Calculated properties

crystal & system & theory & remark & segregation energy ΔE_seg from a bulk Ir substitutional site (negative if bound) [eV] \\
\hline
phosphorus impurity at the CSL Σ9 (221)[1-10] symmetric tilt boundary in fcc iridium & substituting on the most compressed Ir site, one solute atom per 0.89 nm² & r2SCAN & this method missed its lab check & -0.18 \\